First-principles data

At the a photodiode's simulation (drift-diffusion from r2SCAN and HSE06, with an input set by hand) level, O7Si2Sm2 (P21/c) (wavelength: 193, thickness: 2000, diameter: 50, bias: 3, gap: HSE06, bands: semilocal, electron mobility: 19) (remark: with an input set by hand) shows a QE (λ = 193 nm) of 0.00 % and an efficiency-bandwidth product of 0.00 GHz. At the a photodiode's simulation (drift-diffusion, with G0W0's gap and AMSET on r2SCAN's bands) level, alpha-quartz-type AsGaO4 (P3121) (wavelength: 193, thickness: 1000, diameter: 30, bias: 2, gap: G0W0, bands: semilocal) shows a QE (λ = 193 nm) of 0.00 % and an efficiency-bandwidth product of 0.00 GHz.